DFT results

Within r2SCAN meta-GGA, Pd7Sn4Pb4 (Pm, no. 6) is found to have a crystal density of 10.66 g/cm³, a mean NN distance of 2.753 Å, an a of 5.703 Å, a b-axis length of 4.243 Å, a c lattice constant of 13.49 Å and a conventional unit cell angle β of 102.2 degrees.